Computed values

| Formula | Space group | System | Method | Remark | Result | experiment |
|---|---|---|---|---|---|---|
| B2 RuTi | Pm-3m | - | DFT (r2SCAN) | - | density 8.58 g/cm3; cohesive energy 6.33 eV/atom; density of states at the Fermi level 0.23 per eV per atom | - |
| tetragonal manganese nickel phosphide (MnNiP) | P4/nmm | - | DFT (r2SCAN) | - | maximum atomic magnetic moment μ_max 3.39 μB; saturation magnetisation μ_0M_s 0.00 T; magnitude of the spin polarization at the Fermi level 0.0 %; FM stabilisation energy against the most favourable competing order -180 meV per magnetic atom | - |
| cubic lithium nickel aluminum silicide (LiNiAlSi) | F-43m | - | DFT-PBE | - | mean atomic volume 12.1 Å3/atom | - |
| rhombohedral cesium copper indium bromide (Cs2CuInBr6) | R-3m | - | r2SCAN+rVV10 | - | E_f -1.34 eV/atom | - |
| monoclinic strontium magnesium aluminum nitride (SrMg2Al2N4) | Cm | - | the RPA on formation and cohesion (on PBEsol's orbitals) | - | RPA energy of formation ΔEf -1.19 eV/atom; E_coh (RPA) 4.52 eV/atom | - |
| tetragonal lithium manganese nitride (Li5Mn3N4) | P-42m | - | DFT (r2SCAN) | - | density 3.68 g/cm3; decomposition energy (negative if stable) 60 meV/atom; cohesive energy 3.62 eV/atom; density of states at the Fermi level 0.20 per eV per atom | - |
| orthorhombic As2P4Pt3 | Pbca | - | DFT (r2SCAN) | - | shear modulus 120 GPa; modulus of elasticity in tension 294 GPa | - |
| tetragonal intermetallic PrMg2Rh2Zn2 | P42/mnm | - | DFT (r2SCAN) | 4f moments left out | net magnetization 0.00 μB/atom | - |
| tetragonal manganese gold fluoride (MnAuF6) | I4/mmm | - | DFT (r2SCAN) | - | net magnetization 0.00 μB/atom | - |
| orthorhombic intermetallic LuRhSn | Pnma | - | DFT (r2SCAN) | - | density 10.84 g/cm3; decomposition energy (negative if stable) 24 meV/atom; cohesive energy 5.24 eV/atom; density of states at the Fermi level 0.45 per eV per atom | - |
| orthorhombic tin oxide (SnO2) | Imm2 | - | hybrid DFT (HSE06) | - | E_f -1.54 eV/atom | SnO2 (tetragonal, P42/mnm): formation enthalpy -580.7 kJ/mol (298 K) |
| triclinic lutetium zirconium oxide (Lu4Zr3O12) | P-1 | - | DFT (r2SCAN) | - | E_f -3.82 eV/atom | - |
| BaMnRuH6 | Fdd2 | - | DFT (r2SCAN) | - | mean atomic volume 12.0 Å3/atom | - |
| monoclinic FFeMoO4 | C2/c | - | PBE+U | - | maximum atomic magnetic moment μ_max 3.95 μB; saturation magnetisation μ_0M_s 0.00 T; FM stabilisation energy against the most favourable competing order -83 meV per magnetic atom | - |
| tetragonal tantalum tungsten carbide (TaW3C) | P4/nmm | treated as non-magnetic | DFT (r2SCAN) | - | E_f -0.28 eV/atom | - |
| cubic cerium copper antimonide (Ce3Cu3Sb4) | I-43d | - | r2SCAN+rVV10 | the magnetic order is undecided | maximum atomic magnetic moment μ_max 0.98 μB; saturation magnetisation μ_0M_s 0.15 T; FM stabilisation energy against the most favourable competing order 0.0 meV per magnetic atom | - |
| Mn2Rh4AlSi | R-3m | - | DFT (r2SCAN) | - | density 8.98 g/cm3; decomposition energy (negative if stable) -27 meV/atom; cohesive energy 5.39 eV/atom; density of states at the Fermi level 0.14 per eV per atom | - |
| tetragonal intermetallic NbCo2Pt | I4/mmm | - | DFT (r2SCAN) | - | maximum atomic magnetic moment μ_max 1.85 μB; saturation magnetisation μ_0M_s 0.00 T; magnitude of the spin polarization at the Fermi level 0.0 %; FM stabilisation energy against the most favourable competing order -86 meV per magnetic atom | - |
| trigonal nickel iron sulfide (Ni3FeS4) | P-3m1 | - | DFT (r2SCAN) | - | net magnetization 0.25 μB/atom | - |
| orthorhombic thallium indium iodide (TlInI2) | Amm2 | - | r2SCAN+rVV10 | - | E_f -0.62 eV/atom | - |
| monoclinic copper tin telluride (Cu2SnTe3) | Cc | - | hybrid DFT (HSE06) | - | computed smallest direct gap 0.33 eV | - |
| hexagonal FHOZn | P63mc | - | r2SCAN+rVV10 | - | net magnetization 0.00 μB/atom | - |
| NaCu2NbS4 | Ama2 | - | hybrid DFT (HSE06) | - | computed band-gap energy 2.61 eV | - |
| orthorhombic lithium beryllium cobalt fluoride (Li2BeCo2F8) | I212121 | - | r2SCAN+U | - | net magnetization 0.46 μB/atom | - |